| crystal | symmetry | theory | saturation magnetisation μ_0M_s [T] | DOS spin polarization at EF [%] |
|---|---|---|---|---|
| Co₅NbSc₂Si₂ | P4/mbm | DFT (r2SCAN) | 0.29 | 77 |